Simulation summary

Calculations on Al2Ga2Te3Se3 [P1] with DFT (r2SCAN) yield a calculated bandgap energy of 0.85 eV.

Calculations on In replacing Mg (In_Mg) in Ga2Cu2MgSr [C2/m] (1 out of 4) with hybrid DFT (HSE06) (remark: doubtful: it includes the strain energy of another functional's geometry) yield a ΔE_sub of 0.44 eV.

Calculations on the (1 1 0) PdCo4Mn surface [P2/m] (4.4 Å thin film) with hybrid DFT (HSE06) (remark: doubtful) yield a near-E_F spin polarization of 0.29 %.

With DFT (LDA), we obtain for Ge replacing Te (Ge_Te) in wurtzite magnesium telluride (1 out of 18) a calculated widest gap in the density of states around E_F of 1.204 eV and a calculated ε(lowest unoccupied) − ε(highest occupied) of 0.000 eV. In the lab, undoped MgTe (β, wurtzite, P63mc) shows a band gap of 3.49 eV (direct).

With DFT (r2SCAN), we obtain for Cu replacing Pt (Cu_Pt) in PtBaP2 [P2/m] (1 out of 8) a mean density of states in a window of roughly ±0.4 eV centred on E_F of 0.153 states/eV per atom.

With WC, we obtain for the (0 0 1) Ga2IrSc surface [P2_1/m] (4.8 Å thin film) a calculated bandgap energy of 0.00 eV.

Calculations on a neutral Cr antisite on the Ti site (Cr_Ti) in CrTi3Cu2S8 [R-3m] (supercell size: 28 atoms) with DFT (r2SCAN) (remark: not the ground state; doubtful) yield a near-E_F spin polarization of -13.66 % and a net spin magnetization integrated over the cell of 8.379 Bohr magnetons.

Calculations on the (0 1 0) PtYbGe surface [Pnma] (6.5 Å thin film) with DFT (PBEsol) yield an electron work function of 4.00 eV.

With hybrid DFT (HSE06), we obtain for IrPt4Ni5 [P4/mmm] (remark: doubtful: it includes the strain energy of another functional's geometry) a formation energy of -0.26 eV atom⁻¹.

Calculations on a neutral Ta-on-Cu antisite (next to 3 Cu, 8 Ni and 1 Ta) in TaNi6Cu5 [P2/m] (24-atom cell, from the pure elements) with hybrid DFT (HSE06) (remark: doubtful: it includes the strain energy of another functional's geometry) yield a formation energy E_f of -0.72 eV.

With DFT (r2SCAN), we obtain for Cl replacing Se (Cl_Se) in AgLaSrSeTe2 [Cmcm] (1 out of 6) a calculated widest gap in the density of states around E_F of 1.364 eV and a calculated ε(lowest unoccupied) − ε(highest occupied) of 0.000 eV.

Calculations on Pt3Ti4ZrSi8 [Pm] with DFT (r2SCAN) yield a mean density of states in a window of roughly ±0.4 eV centred on E_F of 0.493 states/eV per atom.

Calculations on Tl2CSe3 [C2/c] with DFT (LDA) (remark: doubtful: it includes the strain energy of another functional's geometry) yield a formation energy of 0.19 eV atom⁻¹.

Calculations on Au replacing Rh (Au_Rh) (14-fold site) in Pt3RhSc3 [R-3] (1 out of 4) with DFT (r2SCAN) yield an a-axis lattice constant of 12.28 Å, a lattice parameter c of 5.557 Å, a mean dopant-site bond length (CN = 14) of 2.994 Å and a change in average atomic volume of 0.752 %.

Calculations on Ag2BeSiTe4 [I-4] with hybrid DFT (HSE06) yield a calculated bandgap energy of 1.81 eV.

With TASK, we obtain for Be replacing Si (Be_Si) (site 4 of 8) in 24R-silicon carbide (12.5% Be substitution) (remark: doubtful) a net spin magnetization integrated over the cell of 0.494 Bohr magnetons and a maximum site-projected spin moment of 0.154 Bohr magnetons.